Compound, Case, Theory, Remark, Bader charge of Mo (ground state) [e], "Bader charge of Mo (with the core hole, counting its charge) [e]"
bare Mo(110), "surface Mo atom (bonded to H and 10 Mo, and to Si of the adsorbate; level with the adsorbate-free surface's top heavy atom; one of 2 alike) beside intact adsorbed SiH2Cl2, coverage 0.89 per nm²", r2SCAN on r2SCAN+rVV10 geometries, "at best metastable, as a reacted form is lower", 0.13, -0.35